HSE06 predicts that LaP2Rh5Sn (P4/mmm) has a computed band gap of 0.00 eV. r2SCAN gives Au5Cu2Mn (Pbam) a computed band gap of 0.00 eV. r2SCAN predicts that Ba3Ti2S7 (I4/mmm) has a computed band gap of 0.11 eV. HSE06 gives C6H15N3O9 (P21) a computed band gap of 5.31 eV. r²SCAN+U predicts that Ba(VO)2(HSeO3)2(SeO3)2 (P21/c) has a computed band gap of 2.11 eV. HSE06 predicts that EuH2O4Sn2 (P21) has a computed band gap of 0.49 eV. r2SCAN predicts that Au8Cu2Zn3 (Cmmm) has a computed band gap of 0.00 eV. r2SCAN gives Dy5P12Ru19 (P-62m) (remark: 4f levels left out) a computed band gap of 0.00 eV.